Crystal & Space group & Functional & Result \\
\hline
Zr2FeIr & Fm-3m, #225 & r2SCAN meta-GGA & unscreened Drude ħω_p 4.10 eV; first (lowest) plasmon energy 12.94 eV; solar absorptance of an opaque sample 43 %; luminous transmittance of a 10 nm thick film 22 %; ⟨ε2^inter⟩ (800–2500 nm) 38 \\
Mn2O3F & Amm2, #38 & r2SCAN+U & cell volume per atom 10 Å³ per atom \\
D022 TaGa3 & - & r2SCAN meta-GGA & Ta 5d orbital occupancy per atom 4.4; centroid of the occupied Ta 5d PDOS (EF = 0) -2.95 eV; Ga 4s orbital occupancy per atom 1.0; centroid of the occupied Ga 4s PDOS (EF = 0) -7.44 eV; Ga 4p orbital occupancy per atom 2.1; centroid of the occupied Ga 4p PDOS (EF = 0) -4.90 eV \\
KCON5 & P21/c & r2SCAN meta-GGA & convex hull distance ΔE_hull 569 meV per atom; cohesive energy Ec 4.41 eV per atom; theoretical density 2.17 g/cm³ \\